First-principles data

We ran r²SCAN+rVV10 on rock salt ZnO with Na on 16.7% of the cation sites and Y on 16.7% of the cation sites (stress-free, one quasi-random Zn32Na8Y8O48 cell) and found that its mean Bader charge of Zn is 1.30 e, its mean Bader charge of Y is 2.16 e, its mean Bader charge of Na is 0.85 e and its mean Bader charge of O is -1.37 e.

When the etch step HBr(g) → Br (on 1 Hf) + H (on 1 O), with the surface's Hf-F and Hf-F formed, and O-Hf and Hf-F parted (HBr splitting its H-Br bond, starting over Hf and O) on fluorinated (-111) facet of m-HfO2 carrying 18.3 F per square nanometre (1.31 nm² surface cell) is calculated with r²SCAN+rVV10 (remark: not checked against measurements; the surface is metastable, as it has a lower form), the adsorption energy before reaction (negative if bound) is -0.35 eV and the reaction energy (from the separated reactants to the product) is 0.58 eV.

When an O atom (bonded to 2 Si at 1.61 to 1.63 Å with an angle of 138°; 3.3 Å from the defect's centre; 1.4 Å into the amorphous SiO2 from the interface) at a Ge dangling bond (backed by two Si and one Ge) (charge 0; spin moment 1 μB; 0.9 Å into the Si0.25Ge0.75 from the interface) in a stack of SiO2 on fully relaxed (001) Si0.25Ge0.75 is calculated with r²SCAN ΔSCF on HSE06 geometries (remark: atoms' shifts narrowly missed their lab check; one small model of the interface; the alloy is an ordered stand-in; the mean of any spin-split line), the core-level O 1s binding-energy shift (relative to the mean line inside the amorphous SiO2 without the defect) is -0.70 eV.

We ran harmonic transition-state theory on r²SCAN+rVV10//rev-vdW-DF2 on the reaction (CH3)3CNH2* → CH3C(CH2)(CH3)NH2* + H* on Ru(0001) precovered with 5.9 CH3 per nm² (1.02 nm² cell) (remark: the same calculation in rev-vdW-DF2 missed its lab check on clean surfaces' barriers; may be too fast, as any rise to the separated fragments isn't counted) and found that its log10 of the forward rate constant in s⁻¹ (200 °C) is 6.5, its log10 of the forward rate constant in s⁻¹ (300 °C) is 7.6 and its log10 of the forward rate constant in s⁻¹ (400 °C) is 8.3.

When a pair made of a C interstitial and a Si vacancy in hexagonal NbSi2 [P6222] is calculated with r²SCAN + defect scattering theory (remark: not checked against measurements), the residual resistivity in the dilute limit (averaged over directions) is 44.4 μΩ cm per at.%, the residual resistivity in the dilute limit (along a) is 50.5 μΩ cm per at.% and the residual resistivity in the dilute limit (along c) is 32.3 μΩ cm per at.%.

When a Cl interstitial in monoclinic AlAu [P21/m] (one host Au atom dislodged from its regular site, lattice angle β of 92°) is calculated with r2SCAN (remark: may depend on the cell's size), the relaxation volume (240-site supercell) is 30.4 Å³, the distance from the defect atom to the nearest Al atom is 2.34 Å and the Bader charge of the Cl defect atom is -1.05 e.

When wet-etch cleavage of the Hf–O bond of Hf(OH)3–OZr(OH)3 (doped/mixed HfO2 cluster model) by OH⁻(aq) (hydrolysis reaction, 3 additional explicit waters, etchant concentration 1 mol/L) is calculated with r²SCAN-D4/SMD//B3LYP-D4 (remark: this method missed its lab check; includes the metal's uptake of water; the metal may hold too few waters; forms with a further bridge, which can be much lower, were left out), the Gibbs energy of the reactant complex relative to the separated reactants (25 °C) is -123.9 kJ/mol and the Gibbs energy of the transition state relative to the separated reactants (Hf-O breaks, 25 °C) is -70.2 kJ/mol.

When the reaction 1/2 Cl2(g) → Cl(surface) on Cl-covered Au(111) at a coverage of 13.7 Cl atoms/nm², starting from the clean surface (0.87 nm² surface cell) is calculated with r²SCAN+rVV10 (remark: this method missed its lab check; a rebuilt layer, which a real surface needn't reach), the mean reaction energy (from zero up to this coverage) is -0.89 eV and the mean reaction energy (from 10.3 per nm² up to this coverage) is -0.56 eV.